Simulation summary

W3Ru4Ti (I4/mmm) by AM05 → calculated bandgap 0.00 eV
SrCaFeGeO6 (F-43m) by AM05 → calculated bandgap 0.00 eV
Nb10V (C2/m) by DFT-HSE06 → calculated bandgap 0.00 eV
LiBiO2 (P21/m) by rev-vdW-DF2 → calculated bandgap 2.19 eV